Computed values

When neutral antisite vanadium on the Au sublattice in V2MoAu in P4/mmm (32-atom cell) is calculated with rev-vdW-DF2, the average DOS within approximately ±0.4 eV of the Fermi level is 1.096 states/eV per atom.